Simulation summary

Within DFT-HSE06, NbRu2Al in Fm-3m (+1.6% uniaxial strain along [001], other dimensions held) (remark: doubtful) is found to have a theoretical minimum direct energy gap of 0.532 eV.